Simulation summary

We ran DFT-PBEsol on MoCo2Ti (I4/mmm) (at 2.5 GPa) and found that its V/N is 12.3 Å³ per atom. We ran PET-MAD-S 1.6 (machine-learned potential) on Sc<sub>4</sub>CdCu<sub>2</sub>Zn (R-3m) and found that its bulk modulus B<sub>0</sub> is 81 GPa.